Simulation summary

Task: estimate the RPBE result for trigonal InGa5As6 (P31m) (remark: doubtful: it includes the strain energy of another functional's geometry).
Answer: ΔHf -0.30 eV atom⁻¹

Q: What does MACE-MPA-0 (machine-learned potential) give for orthorhombic GeSiO4 (Ima2)?
A: The ΔHf is -2.35 eV atom⁻¹.

Task: estimate the revPBE result for TiTaNbMo3 (Cmm2) (remark: doubtful: it includes the strain energy of another functional's geometry).
Answer: ΔHf -0.03 eV atom⁻¹

Task: estimate the DFT-PBEsol result for orthorhombic CdZn3Te4 (Amm2).
Answer: ΔHf -0.38 eV atom⁻¹

As measured, K3Sb (P63/mmc) has a formation enthalpy of -45 kcal/mol (Na3Bi type, 298 K).
Q: What does DFT-PBEsol give for hexagonal K3Sb (P63/mmc)?
A: The ΔHf is -0.41 eV atom⁻¹.

Experimentally, PbCrO4 (P21/c) has a formation enthalpy of -930.9 kJ/mol (298.15 K).
Q: What does DFT-PBEsol give for barite-type PbCrO4?
A: The ΔHf is -1.71 eV atom⁻¹.

In experiments on TaN (phase not stated), the formation enthalpy is -58.2 kcal/mol, or -1.26 eV/atom (298 K).
Task: estimate the SCAN result for δ-TaN (Fm-3m) (remark: doubtful: it includes the strain energy of another functional's geometry).
Answer: ΔHf -0.89 eV atom⁻¹

Q: What does WC give for hexagonal Li2NCl (P-6m2) (remark: doubtful: it includes the strain energy of another functional's geometry)?
A: The ΔHf is -1.07 eV atom⁻¹.

Q: What does LAK give for trigonal Ta2NbP3 (P3m1) (remark: doubtful: it includes the strain energy of another functional's geometry)?
A: The ΔHf is -0.16 eV atom⁻¹.

Q: What does DFT-PBEsol give for Zr2WAlN4 (Cm)?
A: The ΔHf is -1.12 eV atom⁻¹.

Q: What does PET-OMAD-S (machine-learned potential) give for a 2D slab of SbScSeTe2?
A: The ΔHf is -0.72 eV atom⁻¹.

Q: What does MACE-MPA-0 (machine-learned potential) give for trigonal Nb2Se3Te (P3m1) (remark: doubtful: it includes the strain energy of another functional's geometry)?
A: The ΔHf is -0.71 eV atom⁻¹.